Simulation summary

Q: What does r2SCAN give for V3CrGa2C2 [P3m1]?
A: The largest spin moment within a sphere is 1.56 μB.

Q: What does r2SCAN with spin–orbit coupling give for Ba3PbTe4 [Pmmm]?
A: The valence spin splitting is 0.00 meV, the valence spin splitting coefficient α is 0.00 eV Å, the conduction spin splitting is 0.00 meV and the conduction spin splitting coefficient α is 0.00 eV Å.

Task: estimate the r2SCAN result for Bi7ScTi6O24 [P1].
Answer: nearest neighbours (Ti–O) 1.72 Å, nearest neighbours (Sc–O) 2.11 Å and nearest neighbours (Bi–O) 2.20 Å

Q: What does r2SCAN give for CuNb13O33 [C2/m]?
A: The distance to the next valence band is 0.06 eV.